First-principles data

La6InAu11Ag3Ga9 [C222] was studied in HSE03, where its DOS within ~0.4 eV of E_F equals 0.471 states/eV per atom.
Within LDA, Ag replacing Zn (next to 4 Nb and 8 Zn) in tetragonal ZrNbZn6 [P4/mmm] (1 out of 24) is found to have a DOS within ~0.4 eV of E_F of 0.582 states/eV per atom.
Within PBEsol, Co replacing Cu in tetragonal Cu6GaO8 [I4/mmm] (1 out of 12) is found to have a DOS within ~0.4 eV of E_F of 0.473 states/eV per atom and a largest local spin magnetic moment μ_spin of 0.868 μB.
Within r2SCAN, a neutral vacant Au site (site 7 of 7) in triclinic SrPtAu11 [P-1] (26-site supercell) is found to have a DOS within ~0.4 eV of E_F of 0.268 states/eV per atom.
Within PBEsol, Ni substituting for W in D019 WIr3 [P63/mmc] (1 in 6) is found to have a DOS within ~0.4 eV of E_F of 0.677 states/eV per atom, a degree of spin polarisation around E_F of -6.50 %, a total spin magnetic moment of the cell of 1.133 μB and a largest local spin magnetic moment μ_spin of 0.559 μB.
monoclinic Zr10NiSnSb4 [C2] was studied in r²SCAN-L, where its DOS within ~0.4 eV of E_F equals 0.876 states/eV per atom.
Within HSE12s, Mg3Pt12Ag [P4/mmm] is found to have a DOS within ~0.4 eV of E_F of 0.612 states/eV per atom.
Within PBEsol, a neutral H interstitial in LaRhZn11 [P-1] (26-atom cell) is found to have a DOS within ~0.4 eV of E_F of 0.337 states/eV per atom.
trigonal UCu2As2 [P-3m1] was studied in rVV10, where its DOS within ~0.4 eV of E_F equals 0.735 states/eV per atom, its degree of spin polarisation around E_F equals 88.06 % and its largest local spin magnetic moment μ_spin equals 1.859 μB.
monoclinic NbVSb4 [Cm] was studied in AM05, where its DOS within ~0.4 eV of E_F equals 0.382 states/eV per atom.
Within r²SCAN+SOC, O replacing N (site 2 of 3) in hexagonal Zr3Nb2MoN6 [P-6m2] (x_O = 4.17%) is found to have a DOS within ~0.4 eV of E_F of 0.419 states/eV per atom.
IrAg2CuAl4 [P3m1] was studied in PBEsol, where its DOS within ~0.4 eV of E_F equals 0.245 states/eV per atom.